Within r2SCAN+rVV10, polar Pca2₁ Hf₀.₅Zr₀.₅O₂ containing Ga on 6.25% of cation sites together with compensating O-site vacancies on 1.56% of O sites ((111) thin film, in-plane biaxial strain 0%, one Hf₁₅Zr₁₅Ga₂O₆₃ quasirandom supercell, homogeneous ferroelectric switching along the Pbcm path in which O²⁻ penetrates the cation planes) is found to have a mean anion displacement between the two polarization states, relative to the cations of 0.745 Å and a path-averaged effective charge of an anion of -2.02 e.

Au on Al's site in α-Al2O3 [R-3c] (in its lowest form at each charge) was studied in r²SCAN (remark: the supercell may bias an open shell's anisotropy; not checked against measurements), where its strain derivative of the defect formation energy, dE_f/dε, for biaxial tension in the (001) plane, q = -1, EF at the VBM equals -471 meV/%, its strain sensitivity of the defect formation energy under [100] uniaxial tensile stress, signed minimum over orientations (q = -1, Fermi level at VBM) equals -198 meV/% and its strain coefficient of the formation energy (tension positive) for uniaxial loading along [100] with free lateral relaxation, most positive over orientations, charge -1, Fermi level at EV equals -138 meV/%.

gaseous Zr(SH)3 (name: tris(sulfanyl)zirconium) was studied in ωB97M-V//ωB97X-D3(BJ), where its Zr 4d component of the MO emptied upon vertical ionization equals 72 %, its Zr 5s component of the MO emptied upon vertical ionization equals 21 % and its r_rms (ionized orbital, vertical ionization) equals 1.6 Å.

polar orthorhombic (Pca21) HfO2 with uncompensated vacancies on 1.56% of the O sites (stress-free, Hf32O63 cell) was studied in r2SCAN+rVV10 (remark: not checked against measurements), where its arithmetic mean of the Voigt and Reuss bulk moduli equals 226 GPa and its Hill shear modulus, GH equals 120 GPa.